First-principles data

Compound	Symmetry	System	observed	Functional	Remark	CBM effective mass [m0]
BaKNbO6Zr	#216	under biaxial strain of +0.8% in the (001) plane	-	SCAN	-	0.52
rutile HfO2	-	-	-	GGA-PBE	-	0.75
HfZrO4	C2/m	on the lattice of HfTiO4	-	r²SCAN	-	1.57
Zn5STe4	R3m	-	-	GGA-PBE	-	0.09
Hf2O8SnZr	#1	[001] axis strained uniaxially by +0.8%	-	GGA-PBEsol	-	1.34
Mg5O7Sn2	#12	-	-	GGA-PBEsol	-	0.39
cubic BaCl2	#225	+1.5% strain along [001], no Poisson relaxation	-	r²SCAN	-	0.41
AlB2GaN4	#8	under biaxial strain of -3% in the (100) plane	-	r2SCAN+D3(BJ)	-	0.61
O2Si	#15	-	O2Si (amorphous): electron mass = 0.5 m_e (film, tunnelling effective mass, thermally grown thin oxide, Fowler-Nordheim tunnelling)	GGA-PBE	-	0.54
Pb6S5Se	#12	-	-	GGA-PBEsol	doubtful	0.13
Te2W	-	sheet	-	LDA	-	0.32
In2SeS	P-6m2	-	-	PBE+D3(BJ)	-	0.10
Br2NbSe2	#12	under biaxial strain of +3.6% in the (001) plane	-	r2SCAN+D3(BJ)-ATM	-	0.60
MoO9W2	#65	-	-	GGA-PBE	doubtful: the gap is so narrow that the bands may be inverted	0.23
NaLaTi2O6	Pmm2	at 10 GPa	-	LDA	doubtful	0.56
Al2BaO6Sn	#155	-	-	GGA-PBEsol	doubtful: the gap is so narrow that the bands may be inverted	0.18
LaO6ScSnTi	#216	-	-	r²SCAN	-	0.95
rutile TiO2	P42/mnm	at 4.5 GPa	TiO2 (anatase, I41/amd) at ambient pressure: electron mass = 1 m_e (smallest effective mass, slightly oxygen-deficient)	RPBE+U	doubtful	0.92
cubic perovskite CaHfO3	#221	at 6 gigapascals	-	LDA	-	0.46
Ge3O8Sn	#65	[010] axis strained uniaxially by -1.2%	-	PBE+D3	-	0.21
orthorhombic MgGeN2	Pna21	-	-	GGA-PBE	-	0.24
Ge2Sc2Se5	#164	-	-	LDA (VWN)	-	0.22
HfPtS4	#10	under biaxial strain of -0.8% in the (001) plane	-	PBE+D3(BJ)	doubtful: the k-points may have missed a band edge, or a crossing of bands	0.41
GeNa2S3	#36	-	-	LDA	-	0.38